[r²SCAN] Ba₂CuAu₄Ge₃ (barium copper gold germanide) (P-4m2): ΔH_f = -0.5 eV atom⁻¹
[r2SCAN+rVV10] FrLiSe (francium lithium selenide) (P4/nmm): ΔH_f = -1.4 eV atom⁻¹
[r2SCAN+rVV10] Ag₄TeCl₂ (Cc): ΔH_f = -0.4 eV atom⁻¹
[r²SCAN] Sc3IrAg2 (Cmmm): ΔH_f = -0.6 eV atom⁻¹
[r²SCAN] NiPd2Cu (P4/mmm): ΔH_f = 0.0 eV atom⁻¹
[r²SCAN] BaCoAgP (barium cobalt silver phosphide) (P4/nmm): ΔH_f = -0.6 eV atom⁻¹
[r²SCAN] TaNb₄S₈ (tantalum niobium sulfide) (P6₃/mmc): ΔH_f = -1.3 eV atom⁻¹
[r2SCAN+rVV10] orthorhombic CsCaI3 (Pnma): ΔH_f = -1.8 eV atom⁻¹
[r²SCAN] YPtSi₃ (yttrium platinum silicide) (P2/m): ΔH_f = -0.8 eV atom⁻¹
[r²SCAN] intermetallic Sc₁₁Mg₉Ag₄ (Cmmm): ΔH_f = -0.1 eV atom⁻¹
[r²SCAN] Au₆InSb (gold indium antimonide) (I4/mmm): ΔH_f = 0.0 eV atom⁻¹
[r2SCAN+rVV10] PbLu2Se4 (Pnma): ΔH_f = -1.7 eV atom⁻¹
[r2SCAN+rVV10] intermetallic In₂SnBi₂ (C2/m): ΔH_f = 0.1 eV atom⁻¹
[r²SCAN] intermetallic Mg₁₄CoNi (Amm2): ΔH_f = 0.1 eV atom⁻¹
[r2SCAN+rVV10] CaAsSe₃ (P2₁/c): ΔH_f = -0.9 eV atom⁻¹
[r²SCAN] intermetallic ScMnRu₂ (P4/mmm): ΔH_f = -0.3 eV atom⁻¹
[r²SCAN] U4Pd11Ga20 (C2/m): ΔH_f = -0.6 eV atom⁻¹
[r²SCAN] Ba4ZnTiTa2O12 (P4/mmm): ΔH_f = -3.2 eV atom⁻¹
[r2SCAN+rVV10] Pr12C6I17 (C2/c): ΔH_f = -1.3 eV atom⁻¹
[r2SCAN+U] Ga₃UI₇ (gallium uranium iodide) (Cm): ΔH_f = -0.6 eV atom⁻¹
[r²SCAN] intermetallic Sr₂YAg₂ (P4/mbm): ΔH_f = -0.2 eV atom⁻¹
[r2SCAN+rVV10] C₁₃H₁₃ClN₂OS (P-1): ΔH_f = -0.1 eV atom⁻¹
[r2SCAN+rVV10] C19H11Cl2N3O2S (P-1): ΔH_f = -0.1 eV atom⁻¹
[r2SCAN+rVV10] RbTl2SeF (P21/m): ΔH_f = -1.3 eV atom⁻¹
[r²SCAN] ThMo₆S₈ (thorium molybdenum sulfide) (R-3): ΔH_f = -1.1 eV atom⁻¹
[r2SCAN+rVV10] C₃H₂F₃N₃S (P2₁/c): ΔH_f = -0.6 eV atom⁻¹
[r²SCAN] Ti2CrCo (P4/mmm): ΔH_f = -0.1 eV atom⁻¹
[r2SCAN+rVV10] MgGaAlSe₄ (magnesium gallium aluminum selenide) (I-4): ΔH_f = -1.0 eV atom⁻¹
[r2SCAN+U] K₃CaPu₂O₉ (potassium calcium plutonium oxide) (Cm): ΔH_f = -2.5 eV atom⁻¹
[r²SCAN] Pt₅SiBi (P4/mmm): ΔH_f = -0.4 eV atom⁻¹
[r²SCAN] Ca₂FeNi₃P₄ (calcium iron nickel phosphide) (P-4m2): ΔH_f = -0.8 eV atom⁻¹
[r²SCAN] ZrMnZn11 (C2/m): ΔH_f = -0.1 eV atom⁻¹